We ran optB88-vdW//rev-vdW-DF2 on *CH2NH2 → *CH2NH + *H over Mo(321) (remark: not checked against measurements) and found that its ΔE_rxn (species adsorbed separately) is -0.73 eV.